Calculated properties

triclinic MnSnF4 in P-1, no. 2; r2SCAN+U; highest magnetic moment on any atom: 4.25 μB; saturation magnetization: 0.00 T; energy of the lowest non-ferromagnetic order relative to the ferromagnetic state: -10 meV per magnetic atom
Sr2LaRuO6 in R-3; DFT (r2SCAN); highest magnetic moment on any atom: 1.62 μB; saturation magnetization: 0.00 T; energy of the lowest non-ferromagnetic order relative to the ferromagnetic state: -31.1 meV per magnetic atom